Computed values

hexagonal hafnium diboride [P6/mmm, #191], bound N–vacancy pair, with the vacancy on the Hf site,, N at a site neighboring 2 B
functional: r2SCAN
lowest of the three local vibrational mode energies of N (host atoms fixed): 50 meV
N vibrational energy ħω (middle of three modes, frozen host lattice): 69 meV
highest N vibrational frequency ħω in the rigid-lattice approximation: 79 meV